First-principles data

Calculations on zincite (OZn) with HSE06 yield a calculated width of the largest electronic gap close to EF of 2.499 eV and a calculated highest occupied to lowest unoccupied eigenvalue gap of 2.499 eV. Experiment gives it a band gap of 3.35 eV (300 K).
With BEEF-vdW, we obtain for a neutral vacancy on the H sublattice (4-fold site) in FrH2Na [P4/nmm] (32-atom cell, μi = μi(pure element)) (remark: doubtful: it includes the strain energy of another functional's geometry) a defect formation energy of 1.0 eV.
With PBEsol, we obtain for the FeIO6Sr(11-20) surface [P312] (thickness t = 7.8 Å) (remark: not the ground state; doubtful: the cell isn't fully relaxed) a conduction band minimum below the vacuum level of 5.6 eV.
Calculations on CuGaHf4 [P4/mcc] with r²SCAN+SOC (remark: doubtful: it includes the strain energy of another functional's geometry) yield an E_form of -0.3 eV per atom.
Calculations on Ta substituting for Mo in Nb2MoSi2 [P4/mbm] (1 in 6) with AM05 (remark: doubtful: it includes the strain energy of another functional's geometry) yield a substitution energy E_sub of -0.4 eV.
With HSE06, we obtain for the Ag3Ti2(110) surface [P4/nmm] (thickness t = 4.7 Å) a magnetic moment of 0.7 μB per atom.
Calculations on BeSTe3Zn3 [R3m] with r2SCAN yield an incompressibility of 58 GPa.
Calculations on CrFe3Co8 [Cm] with MEAM (force field) yield a ΘD (elastic) of 430.4 K.
Calculations on substitutional Cd on the In site (site 6 of 7) in As2In7P4Sb [Imm2] (on 1 of 14 sublattice sites) with r2SCAN yield a substitution energy E_sub of 0.9 eV.
Calculations on a neutral Al interstitial in Al2SnWO8 [Cm] (36-atom cell) with r2SCAN (remark: doubtful) yield a M_tot per cell of 0.000 μB and a largest local spin magnetic moment μ_spin of 0.000 μB.
Calculations on a sheet of HfZrSn2Se8 with rSCAN (remark: doubtful: it includes the strain energy of another functional's geometry) yield a ΔE_mix vs. isostructural 2D ZrSnSe4 and 2D HfSnSe4 of 0.126 meV/atom.
With r²SCAN+rVV10, we obtain for As2OS2 [P1] a calculated minimum direct band gap of 1.443 eV.
Calculations on Br3CdIn [Pnma] with HISS yield a calculated energy gap of 2.7 eV.
Calculations on BiTi3 [C2] with MVS yield a density of states within about 0.4 eV of the Fermi energy of 0.908 states/eV per atom.
With HSE06, we obtain for AuGa3Sc4 [P4/mmm] (remark: doubtful: it includes the strain energy of another functional's geometry) an E_form of -0.7 eV per atom.
With r2SCAN, we obtain for substitutional Mg on the Ge site in hexagonal GeMn3 (on 1 of 6 sublattice sites) a unit cell dimension a of 5.422 Å, a c of 4.365 Å, a mean dopant–neighbour distance over the 12 closest atoms of 2.749 Å and a relative change in volume per atom of -1.112 %.